DFT results

DFT-PBEsol run on tetragonal BaMgAsH (space group P4/nmm) finished: ΔH_f = -0.84 eV per atom
SevenNet-0 (machine-learned potential) run on monoclinic MgTiGe2O7 (space group C2) finished: ΔH_f = -2.28 eV per atom
PET-OMat-S (machine-learned potential) run on cubic Rb2InBiI6 (space group Fm-3m) finished: ΔH_f = -0.98 eV per atom
DFT-PBEsol run on trigonal RbMgCrF6 (space group P312) finished: ΔH_f = -3.02 eV per atom
DFT-HSE06 run on tetragonal ordered Ba0.25Sr0.5Ca0.25MgCoGa2 (space group I4/mmm) finished: ΔH_f = -0.16 eV per atom
PET-OMat-S (machine-learned potential) run on orthorhombic CuPAsN (space group I212121) finished: ΔH_f = 0.13 eV per atom
DFT-PBEsol run on tetragonal Lu4SbSe3 (space group I4/mmm) finished: ΔH_f = -1.46 eV per atom
DFT-HSE06 run on LaCoGa6 (space group P4/mmm) finished: ΔH_f = -0.40 eV per atom
MACE-MPA-0 (machine-learned potential) run on rhombohedral ordered Sr0.5Ca0.5S0.5Se0.5 (space group R3m) finished: ΔH_f = -2.09 eV per atom
DFT-r2SCAN run on chalcopyrite AgAlTe2 finished: ΔH_f = -0.44 eV per atom
DFT-r2SCAN run on tetragonal CsTlLi2Br4 (space group I-42m) finished: ΔH_f = -1.62 eV per atom
LAK run on rhombohedral Hf3Ru4Al (space group R-3m) (remark: doubtful: it includes the strain energy of another functional's geometry) finished: ΔH_f = -0.91 eV per atom
MACE-MPA-0 (machine-learned potential) run on tetragonal Ni3Co4Al (space group P4/mmm) finished: ΔH_f = -0.11 eV per atom
DFT-PBEsol run on orthorhombic Pb2Zn3SeTe4 (space group Immm) finished: ΔH_f = -0.21 eV per atom
SevenNet-0 (machine-learned potential) run on Y2BiTe (space group Imma) finished: ΔH_f = -1.16 eV per atom
r2SCAN+SOC run on KRb5Ag2Br4 (space group C2/m) finished: ΔH_f = -1.30 eV per atom